Within PET-OMat-S+D3(BJ) (machine-learned potential), BiSbSTe2 (C2/m) is found to have a lowest optical phonon at the zone centre (negative if imaginary) of 40.75 cm⁻¹.
PtPdGeSi (Pmc21, #26) was studied in PET-OMAD-S (machine-learned potential), where its lowest optical phonon at the zone centre (negative if imaginary) equals 43.12 cm⁻¹.